{"compound": "H₂O on clean Mo(110)", "system": "adsorbed without dissociation, 0.89/nm²", "method": "RPBE", "remark": "the same calculation in r2SCAN+rVV10 missed its lab check; at best metastable, as a reacted form is lower in r2SCAN+rVV10", "adsorption energy E_ads (negative = exothermic) [eV]": -0.31}